{"compound": "B₃InO₆", "space_group": "Ibam, orthorhombic", "method": "the study of doping limits (r²SCAN, against HSE06's band edges)", "EC − EF at the n-type doping limit [eV]": -0.04}
{"compound": "O₅SrTi₂", "space_group": "C2, monoclinic", "method": "r2SCAN", "density [g cm⁻³]": 4.47, "E_hull (compound itself excluded from the hull) [meV/atom]": 11, "cohesive energy [eV atom⁻¹]": 6.57}
{"compound": "N₄Ti₃Zr", "space_group": "Cmmm, orthorhombic", "method": "HSE06", "calculated energy band gap [eV]": 0.0}
{"compound": "Ag₂Al₂Se₃Te (101)", "space_group": "C2, monoclinic", "method": "RPBE", "remark": "relaxed again to a volume 8% larger than its try's", "hydrogen adsorption energy calculated with the RPBE functional [eV]": 0.22}
{"compound": "TiNiSi-type AlDyPd", "method": "r2SCAN", "V/N [Å3/atom]": 20}
{"compound": "CaNd₂Te₄", "space_group": "I4̄2d, tetragonal", "method": "r²SCAN+rVV10", "minimum anti-site pair energy [eV]": 0.05}
{"compound": "InPdSb", "space_group": "F4̄3m, cubic", "method": "r²SCAN+rVV10", "heat of formation [eV atom⁻¹]": -0.4}
{"compound": "high-temperature clinoenstatite (MgO₃Si)", "space_group": "C2/c, monoclinic", "experiment": "MgO3Si (enstatite, Pbca): band gap 8.8 eV (300 K, normal-incidence specular reflectance)", "method": "HSE06", "calculated energy band gap [eV]": 6.6}
{"compound": "Rh₆Ti₅V", "space_group": "P4/mmm, tetragonal", "method": "r2SCAN", "maximum on-site magnetic moment [μ_B]": 1.86, "net magnetization [T]": 0.00, "magnitude of the spin polarization at the Fermi level [%]": 0.00, "energy by which FM order is favored over the best competing order [meV per magnetic atom]": -32}
{"compound": "SnTe5", "space_group": "P2/m", "method": "optB86b-vdW", "magnetization M [Bohr magnetons per atom]": 0.0}
{"compound": "B2 RhSc", "method": "r²SCAN with the RPA's correction", "mean formation energy of a set of vacancies (RPA-corrected) [eV]": 2.11}
{"compound": "SSc₂ (001)", "space_group": "P4/nmm, tetragonal", "method": "PBEsol", "surface energy γ [J/m²]": 0.7}